Calculated properties

1. gaseous SiMe3(NMe2), name: (dimethylamino)trimethylsilane (DMATMS): CCSD(T)//ωB97X-D3(BJ) (remark: not checked against measurements) vertical ionization energy 8.16 eV, adiabatic ionization energy 7.63 eV
2. gaseous TiMe3, name: trimethyltitanium: ωB97M-V//ωB97X-D3(BJ) (remark: not checked against measurements) vertical ionization energy 7.43 eV, adiabatic ionization energy 6.99 eV, vertical electron affinity 0.19 eV
3. gaseous HfMeCl2, name: dichloro(methyl)hafnium: B2GP-PLYP-D3(BJ)//ωB97X-D3(BJ) (remark: not checked against measurements) vertical ionization energy 7.64 eV, adiabatic ionization energy 7.24 eV, vertical electron affinity 1.03 eV, adiabatic electron affinity 1.06 eV, anion vertical detachment energy 1.14 eV
4. gaseous MoO2F, name: fluorodioxomolybdenum: B2GP-PLYP-D3(BJ)//ωB97X-D3(BJ) (remark: not checked against measurements) vertical ionization energy 9.48 eV, adiabatic ionization energy 9.30 eV, vertical electron affinity 1.89 eV, adiabatic electron affinity 2.15 eV, anion vertical detachment energy 2.34 eV